r2SCAN+rVV10 gives the reaction [C4H9S]* + MoCl5 → Cl* + [C4H9S]MoCl4 at a full inhibitor layer of butanethiol (bound by BuSH + OH* → C4H9S* + H2O; 4.1 per nm²) on native oxide of tungsten, modeled as amorphous WO₃ with 4.1 OH per nm² (lateral cell area: 1.46 nm²) (remark: an unconfirmed saddle; one patch of a glass that a learned potential made) a r‡(Mo–S) for the reacting atoms of 2.86 Å, a r‡(Cl–W) for the reacting atoms of 2.74 Å and a r‡(Mo–Cl) for the reacting atoms of 2.63 Å.